Calculated properties

crystal & space group & system & functional & wire-grid polarizer extinction ratio at 365 nm [dB] & optical transmission through the wire-grid polarizer (WGP) at 365 nm [%] \\
\hline
ScHf$_{2}$Ir$_{2}$PdBiSb$_{2}$ & Imm2, no. 44 & - & Meep, on r2SCAN with the gap of HSE06 & 55.6 & 59 \\
FeNb$_{11}$O$_{12}$ & I4/mmm, no. 139 & gap: HSE06, wavelength: 365, period: 100, width: 30, height: 150 & Meep, on r2SCAN+U & 20.7 & 64 \\